Formula & Case & Theory & Remark & Energy of the initial state relative to the neutral passivated site alone and HCl in the gas [eV] \\
\hline
a Ga dangling bond (backed by two As and one O) near the interface of Al2O3 on cation-terminated In0.5Ga0.5As(001) & 0.5 Å into the In0.5Ga0.5As from interface 1, the upper cation-terminated (001) face of In0.5Ga0.5As against Al2O3, total charge 0, reaction: among the atoms of Ga-H + HCl, a step that breaks Cl-H and forms In-Cl, Al-O and H-H & RPBE & one path at one site in one model; the H2 is bound to the site; the start is hardly a minimum; not checked against measurements & 0.79 \\